- germanium-III, substitutional tin (site 1 of 2), 1 in 48: r2SCAN+rVV10 (remark: doubtful: it includes the strain energy of another functional's geometry) substitution energy 0.33 eV
- V₄InAlC₂ [P6̄m2], (112̄0) facet, 7.3 Å film: HSEsol density of states within about 0.2 eV of the Fermi level 0.364 states/eV per atom
- MgCd₃HgSeTe₄ [Cm]: DFT-HSE06 bulk modulus 41 GPa
- Ca₄Ag₃Bi₈ [P4̄m2], neutral bismuth-on-silver antisite defect (site 2 of 3), 30-atom cell: DFT-r2SCAN density of states within about 0.4 eV of the Fermi level 0.536 states/eV per atom
- Pd₄CuSn [C2/m], (0 1 0) facet, 8.6 Å film: DFT-PBEsol work function 4.57 eV
- La₂Ni₃Ga₂ [P2₁/m], neutral vacant lanthanum site (12-fold site), 28-atom cell, from the pure elements: DFT-r2SCAN defect formation energy 2.83 eV
- MnFe6Al5 [Cmmm], (010) surface, 6.0 Å film: DFT-PBEsol net moment 0.93 μB/atom
- Au₂CuSn₄ [C2/m], neutral copper-on-tin antisite defect (5-fold site), 28-atom cell, from the pure elements: DFT-HSE06 (remark: doubtful: it includes the strain energy of another functional's geometry) defect formation energy 0.96 eV
- PdNiGe₂ [P2₁/m], (0 1 0) facet, 7.0 Å film: DFT-r2SCAN mean distance to the nearest neighbour 2.351 Å, distance between the film's outermost nuclei 5.236 Å, shortest distance between two atoms 2.280 Å
- Ti₆Ni₂N [C2/m], (1 0 0) facet, 15.1 Å film: DFT-HSE06 (remark: doubtful: it includes the strain energy of another functional's geometry) surface energy 2.49 J/m2
- MgYSc2Cu4 [R-3m], neutral Sc vacancy, 32-atom cell, from the pure elements: PET-MAD-S 1.6 (machine-learned potential) defect formation energy 2.03 eV
- CrFe₃Sb₄ [P3̄m1], (101̄0) facet, 3.4 Å film: DFT-PBEsol surface energy 1.17 J/m2